First-principles data

(100) Cu1 Fe1 Sb1 surface in No. 129, 7.7 Å film / PET-OMat-S (machine-learned potential) / surface energy: 1.01 J/m2
ScAu4 in I4/m, (001) surface, 6.0 Å film / DFT-PBEsol / surface energy: 1.52 J/m2
(100) Al1 As1 In1 Sb1 surface in No. 31, 15.1 Å film / DFT-HSE06 / surface energy: 0.51 J/m2
(110) F8 Ni1 Y2 surface in No. 12, 16.5 Å film / DFT (LDA) (remark: doubtful: it includes the strain energy of another functional's geometry) / surface energy: 1.26 J/m2